At the r2SCAN+U shifted to the HSE06 gap level, monoclinic NaPb2MoF8 (P2/m) shows a n_∞ of 1.72, an ε_inf of 2.96, a refractive index at 589 nm of 1.76, a double refraction at long wavelengths of 0.036, a double refraction for 589 nm light of 0.035 and a reciprocal dispersive power of 29.
According to r2SCAN+rVV10, NaYSe2 (R-3m) has an yttrium 4d occupation number per atom of 1.8, a selenium 4p occupation number per atom of 4.9 and a selenium 4p band centre (filled states only, valence band top at zero) of -1.66 eV.
According to r2SCAN+U, trigonal K3PbMn2F9 (P-3m1) has an E_form of -2.9 eV per atom.
At the r2SCAN+rVV10 level, monoclinic CH4N6 (P2_1/c) shows a density of states effective mass for electrons of 9.9 m_0, an effective conduction band density of states (300 K) of 7.8e+20 per cm³, a spacing of the two lowest CBs of 0.00 eV, a hole effective mass of 13 m_0, a DOS effective mass m*_DOS (holes) of 18 m_0 and a 300 K effective density of valence-band states N_V of 1.9e+21 per cm³.
At the DFT-r2SCAN level, monoclinic La2Pd6Ge (C2/m) shows a stiffness matrix element C11 of 173 GPa, a stiffness matrix element C12 of 94.8 GPa, a stiffness matrix element C13 of 96.6 GPa, a stiffness matrix element C22 of 192 GPa, a stiffness matrix element C23 of 93.7 GPa and a stiffness matrix element C33 of 166 GPa.
At the DFT-r2SCAN level, Ru-99 Mossbauer data on cubic ZrCrRuAl (F-43m) shows a Ru Mössbauer isomer shift with respect to ruthenium metal of -0.27 mm/s and a quadrupole coupling eQV_zz at the Ru site of 0.00 mm/s.
At the DFT-r2SCAN level, Ti4RuIr3 (Fmmm) shows a free-carrier plasma frequency of 5.40 eV, a √⟨v_F²⟩ of 4.35 ×10⁵ m/s, an electrical resistivity times electron MFP of 7.90 ×10⁻¹⁶ Ω m², a min. plasma freq. of 4.39 eV, an ω_p,max of 6.76 eV and a resistivity scaling figure of merit ρλ for the best axis of 5.06 ×10⁻¹⁶ Ω m².
At the r2SCAN + spin-orbit coupling level, orthorhombic LaTa3O9 (Pnma) shows a valence-band spin splitting of 0.00 meV, a valence-band spin-splitting constant of 0.00 eV Å, a spin splitting Δ_CB of 0.00 meV and a k-linear conduction-band spin-splitting coefficient of 0.00 eV Å.